{"compound": "Al₃AsSb₂", "space_group": "Cm", "system": "neutral point defect Al_As, 30-site supercell, all Δμ = 0 relative to the elemental phases", "method": "MACE-MPA-0 (machine-learned potential)", "ΔEf [eV]": 2.21}
{"compound": "Ga₅AlN₆", "space_group": "P31m", "system": "neutral point defect V_N (site 3 of 3), 36-site supercell, all Δμ = 0 relative to the elemental phases", "method": "DFT-PBEsol", "ΔEf [eV]": 4.37}